{"compound": "thermal ALD of Ru on Ru(0001) from Ru(EtCp)(dmpd), then O2, then NH3", "system": "doses: 10 Pa for 2 s then 100 Pa for 10 s then 100 Pa for 10 s, with 5 s purges, dmpd: 2,4-dimethylpentadienyl", "method": "a mean-field microkinetic model on r²SCAN+rVV10//rev-vdW-DF2 (worse than guessing on published processes)", "remark": "this model missed its lab check; the model has no sink for the precursor's carbon, so any that stays limits growth", "lowest temperature of the ALD window (scanned from 50 to 400 °C) [°C]": 375}
{"compound": "fourth transition state in the aqueous cleavage of the Si-N bond of Si(NH2)3-NHSi(NH2)3 (a cluster model of silicon nitride) by HF2⁻", "system": "3 further explicit waters, etchant at 1 mol/L, associative path; at this point: Si-N breaks", "method": "ωB97M-V/SMD//B3LYP-D4", "Si-N Wiberg bond order (bond to the leaving group)": 0.20, "intrinsic atomic orbital charge on the central Si [e]": 1.79, "intrinsic atomic orbital charge on the leaving N [e]": -0.99}
{"compound": "ZnO", "system": "Cu on the Zn site neighboring F on the O site, most favourable atomic arrangement for each defect charge", "method": "HSEsol", "remark": "not checked against measurements", "relaxation volume (charge +1, Fermi level at the valence band top) [Å³]": 5.3, "relaxation volume (charge +1, Fermi level at the conduction band bottom) [Å³]": 7.6, "slope of the formation energy with tensile biaxial strain in the (001) plane (charge +1, Fermi level at the valence band top) [meV/%]": -110, "slope of the formation energy with tensile strain under uniaxial stress along [100] (charge +1, Fermi level at the valence band top, minimum over orientations) [meV/%]": -42, "slope of the formation energy with tensile strain under uniaxial stress along [100] (charge +1, Fermi level at the valence band top, maximum over orientations) [meV/%]": -24}
{"compound": "gas-phase electron-impact dissociative ionization ScOCl + e⁻ → Cl⁺ + ScO + 2e⁻", "method": "B2GP-PLYP-D3(BJ)//ωB97X-D3(BJ)", "remark": "not checked against measurements", "thermochemical threshold energy at 0 K [eV]": 17.60}